Calculated properties

When a neutral Li vacancy in LiSr2RuO6 (space group Fm-3m) (40-atom cell, from the pure elements) is calculated with LDA (remark: doubtful: it includes the strain energy of another functional's geometry), the formation energy E_f is 5.2 eV.

When AlIn2As3 (space group Cmc21) is calculated with HSE06, the V/N is 26 A^3/atom.

When a neutral Se vacancy in MgCd2ZnSe4 (space group P-42m) (32-atom cell, from the pure elements) is calculated with PBEsol, the formation energy E_f is 2.8 eV.

When a (100) slab of SrMgSn (space group #62) (slab thickness = 8.1 Å) is calculated with r2SCAN+rVV10 (remark: doubtful: it includes the strain energy of another functional's geometry), the surface energy γ is 1.1 J/m^2.

We ran LDA on the neutral fluorine self-interstitial (F_i) in MgV2O2F6 (space group #5) (33-atom supercell, referenced to the pure elements) (remark: doubtful: it includes the strain energy of another functional's geometry) and found that its formation energy E_f is -3.7 eV.

When a (100) slab of Zr4N5 (space group #87) (slab thickness = 14.4 Å) is calculated with LDA, the vacuum work function is 2.8 eV.

We ran PBEsol on a (010) film of BaSr2Ga2Si2 (roughly 12 angstroms thick, using the ordered phase's crystallographic axes) and found that its DOS near EF (about ±0.2 eV) is 0.589 states/eV per atom.

We ran r2SCAN on MgLaPd2Al (space group #129) and found that its DOS near EF (about ±0.2 eV) is 0.593 states/eV per atom.

When the (11-20) surface of V2AlN (space group P63/mmc) (4.3 Å film) is calculated with PBEsol, the surface energy γ is 2.5 J/m^2.

When a substitutional palladium impurity at the cobalt site (PdCo) in CoPt3 (space group #221) (1 out of 8) is calculated with PBEsol, the ΔE_sub is 0.0 eV.

When a (010) slab of Fr2Zn2Te3 (space group #12) (slab thickness = 8.9 Å) is calculated with r2SCAN+D3(BJ) (remark: doubtful: the cells may differ in a second way, such as a distortion that only some of them made, so their differences needn't come from the stated change), the calculated Eg (direct) is 2.261 eV.

We ran HSEsol on a sheet of Sc2S2BrI (space group Pmm2) (2 layers) (remark: doubtful) and found that its VBM depth below vacuum is 6.8 eV.

When pilsenite (Bi4Te3) (space group R-3m) is calculated with PBEsol, the lattice constant a is 4.441 Å, the unit-cell parameter c is 41.47 Å, the theoretical density is 8.572 g cm⁻³, the ⟨dNN⟩ is 3.094 Å and the minimum interatomic distance is 3.055 Å. In experiments on it, a = 4.446, c = 41.94 Å (pilsenite, X-ray diffraction) and the density is 8.45 g/cm³ (pilsenite).

When a neutral Y vacancy in Y2Pt4Al3Ge (space group P-4m2) (30-atom cell) is calculated with MS1, the DOS near EF (about ±0.4 eV) is 0.454 states/eV per atom.

We ran r2SCAN+D3(BJ) on SrTl2O2 (space group #166) and found that its V/N is 21 A^3/atom.

When a substitutional hafnium impurity at the titanium site (HfTi) (site 2 of 2) in Ti2WMoC3 (space group #1) (1 out of 8) is calculated with r2SCAN+rVV10, the DOS near EF (about ±0.4 eV) is 0.351 states/eV per atom.